## amorphous HfO₂ with 6.7 OH groups/nm², surface O atom (bonded to H and Hf, and to Ti of the adsorbate; accepting an H bond from O; 1.7 Å below the adsorbate-free surface's top heavy atom) beside the adsorbed product of the step O-H* + Ti(OiPr)4 → O-Ti(OiPr)3* + iPrOH, adsorbed at an areal density of 0.84/nm²
HSE06 ΔSCF on r2SCAN+rVV10 geometries results
remark: its lab check passed, but had no case like this; one small patch, and a learned potential made the glass; the product may have lower forms
O 1s BE (vs. E_vac of the adsorbate-free surface, one-point calibration to experiment): 536.32 eV
O 1s CLS relative to the substrate component: 1.97 eV